First-principles data

Calculations on Si on Al's site at the antiphase boundary on (110) in IrAl (Pm-3m) (with a shift of 1/2[1-11], after sliding sideways from the ideal structure) with r2SCAN meta-GGA yield a silicon Bader net charge at the nearest site to the fault plane of 1.08 e, a nearest-neighbor distance of Si on the site nearest the fault plane of 2.469 Å, a Bader charge of Si far from the fault of 1.27 e, a dNN(Si) far from the fault of 2.541 Å and a relaxation volume far from the fault of -0.7 Å3.

With rev-vdW-DF2, we obtain for CH2N(ads) → HCN(ads) + H(ads) on Si-terminated PtSi(011) (axes b < a < c) (remark: this method missed its lab check) a transition-state energy relative to the adsorbed reactant of 1.08 eV.

Calculations on strontium at the indium position in cubic indium monophosphide (F-43m) (at the chemical-potential limit giving the lowest formation energy, Δμ(Sr) = -2.46 eV, Δμ(In) = -0.47 eV (elemental references)) with r2SCAN+rVV10 with HSE06 band edges (remark: not checked against measurements) yield a defect formation energy of the +1 charge state for EF at the valence band edge of 2.40 eV, a defect formation energy of the -1 charge state for EF at the valence band edge of 3.02 eV and a midgap formation energy of 2.31 eV.

Calculations on Mg-doped monoclinic Hf0.5Zr0.5O2 (P21/c) with Mg on 3.12% of cation sites and charge-compensating vacancies on 1.56% of O sites (+1% biaxial strain relative to the polar phase's (111) plane, lowest-energy orientation for this phase, one Zr16Hf15MgO63 SQS cell) with DFT-LDA (remark: not checked against measurements) yield a smallest pseudocubic lattice constant of 4.891 Å, an intermediate-length cell edge in the pseudocubic setting of 5.025 Å and a longest pseudocubic lattice parameter of 5.254 Å.

Calculations on a pair of neutral S and Kr atoms in vacuum (lowest electronic state found, relative to the separated-atom limit) with scalar-relativistic Hartree-Fock (remark: not checked against measurements) yield a V(r = 0.5 Å) of 1162.8 eV, a V(r = 0.6 Å) of 651.6 eV, a V(r = 0.7 Å) of 399.1 eV, a V(r = 0.8 Å) of 262.7 eV, a V(r = 0.9 Å) of 178.7 eV and a V(r = 1 Å) of 121.2 eV.

Calculations on a hydrogen interstitial complexed with phosphorus at the silicon position in low quartz (silicon(IV) oxide) (charge -1, spin 1/2, about C1 symmetry, nucleus: Si with 4 O at 1.59 to 1.63 Å, 2.96 Å from the atom with the most spin) with HSE06 hybrid DFT (remark: this charge is never the stable one) yield a Voronoi atomic spin population ρ of 0.002 electrons, a s contribution to the site's PAW-sphere spin magnetisation of -0.001 electrons and a local p-channel spin population (PAW-sphere projection) of -0.001 electrons.

Calculations on polar orthorhombic (Pca21) Hf0.5Zr0.5O2 with Gd on 12.5% of the cation sites, Ti on 6.25% of the cation sites and compensating vacancies on 3.12% of the O sites (stress-free, one quasi-random Hf13Zr13Gd4Ti2O62 cell) with HSE06 hybrid DFT (remark: not checked against measurements; the polar phase is strongly distorted) yield a VRH bulk modulus of 204 GPa and a modulus of rigidity (Hill average) of 91 GPa.

With r2SCAN-D4//ωB97X-D3(BJ), we obtain for the product complex for the gas-phase abstraction reaction InF3 + SiCl3 → InF2 + SiCl3F (doublet spin state) (remark: not checked against measurements) an enthalpy minus the summed enthalpies of the isolated reactants, all at 298 K of -239.6 kJ/mol.

Calculations on interstitial H near the interface of amorphous Al2O3 on amorphous In3GaZn2O8 (2.8 Å into the amorphous In3GaZn2O8 from interface 1, bonded to 1 O at charge +1, bonded to 1 In + 1 Zn at charge -1) with TASK (remark: one site in one model; one charge is only metastable; its depth differs with its charge; the same calculation in HSE06 missed its lab check) yield a (+1/0) charge transition level above the VBM of amorphous In3GaZn2O8 of 4.23 eV.

With PW6B95-D3(BJ)//ωB97X-D3(BJ), we obtain for the gas-phase protolysis Rh(cod)Cp + CH3OH → Rh(CH3O)(cod) + CpH (cod: 1,5-cyclooctadiene) (remark: the same calculation in ωB97M-V missed its lab check on activation energies; the saddle lies below the separated products) a Δ‡H at 298 K (singlet PES, referenced to separated reactants) of 113.3 kJ/mol.

With harmonic transition-state theory on RPBE//rev-vdW-DF2, we obtain for *SiH2F → *SiHF + *H on TaSi2(10-12) (Si-terminated) (remark: the surface itself rearranges) a log₁₀ of the forward rate constant kf (s⁻¹) at 200 °C of 10.1, a log₁₀ of the forward rate constant kf (s⁻¹) at 300 °C of 10.6, a log₁₀ of the forward rate constant kf (s⁻¹) at 400 °C of 10.9 and a common logarithm of the rate constant of the back reaction in s⁻¹ per site, at 300 °C and unit coverages of 8.6.

Calculations on a gold interstitial in 4H-carborundum (P63mc) (M_tot = 0 μ_B at q = +1, M_tot = 1 μ_B at q = 0, metastable state at q = +1) with HSE06 hybrid DFT (remark: one charge is never the lowest (negative U); from an extrapolated curve; such barriers missed their lab check, and real ones can be far lower) yield a classical electron-capture energy barrier from the crossing of the configuration-coordinate curves, initial charge +1 of 0.10 eV.

With PBEsol ΔSCF on r2SCAN+rVV10 geometries, we obtain for an O atom (bonded to C, and to Ru of the surface; one of 2 alike) of intact adsorbed CoCp(CO)2 on clean RuAl(110) slab (surface coverage 1.00 nm⁻²) (remark: not checked against measurements) a core-level O 1s binding-energy shift (relative to O bonded to C in gaseous CoCp(CO)2, after adding the adsorbate-free surface's work function) of -3.27 eV.

Calculations on gaseous WCl(NMe2)5 with PBE0-D3(BJ) yield an electric dipole moment of 4.46 D, an E(HOMO) of -5.63 eV, a calculated energy difference between the LUMO and the HOMO of 4.06 eV, a ZPE correction to the electronic energy of 1086.9 kJ/mol, a standard entropy S° at 298 K of 691 J/(mol K) and a harmonic wavenumber of the strongest infrared band of 994 cm^-1.

Calculations on an O atom (bonded to 4 In; 3.81 Å from the defect) at an O vacancy holding one H (charge +1; as H on metal; the missing O was bonded to 3 In; nearest metals In at 2.1 Å, In at 2.3 Å, In at 3.1 Å, In at 3.7 Å and In at 3.9 Å) in In2O3 (amorphous) with LAK on r2SCAN geometries (remark: such values missed their lab check; a learned potential made the glass; includes a lasting rearrangement of the glass; the sign means little, as η is near 1) yield a NQCC C_Q for ¹⁷O of 2.60 MHz.

Calculations on a ferroelectric Pca2_1 Hf0.5Zr0.5O2(001) film sandwiched between Ti-terminated TiN(111) electrodes under short-circuit conditions (8 cation planes thick, ordered alloy, rock-salt TiN strained to fit the film, abrupt single-domain model, polarization counted from cubic fluorite, polarized from bottom to top, with one O moved from the film's outermost layer into the electrode at the bottom interface, one per 79 Å², neutral cell, planes counted from the interface that the polarization points away from) with r2SCAN+rVV10 (remark: not checked against measurements; an electrode reconstructed; the vacancy moved or changed its form; the defect is spread over several sites; the film became distorted at an interface) yield a PDOS of cation plane 1 at the Fermi level of 0.21 per eV per cation, a PDOS of cation plane 2 at the Fermi level of 0.012 per eV per cation, a PDOS of cation plane 3 at the Fermi level of 0.0017 per eV per cation, a PDOS of cation plane 4 at the Fermi level of 0.00029 per eV per cation, a PDOS of cation plane 5 at the Fermi level of 0.0011 per eV per cation and a PDOS of cation plane 6 at the Fermi level of 0.015 per eV per cation.